Simulation summary

formula & system & functional & remark & Bader charge of the Cu atom [e] & total Bader charge on the ligands [e] & outward displacement of the Cu atom [Å] & shortest Cu–surface bond length [Å] & N_b(Cu–surface), remaining \\
\hline
unpassivated CuO(111) surface & top Cu atom (originally bonded to 3 O) carrying 1 HCOO (the surface has 1 H on its O atoms), in-plane supercell area: 1.39 nm2 & r2SCAN+rVV10 & r2SCAN+rVV10 distorts this crystal's cell & 1.11 & -0.65 & 0.14 & 1.92 & 3 \\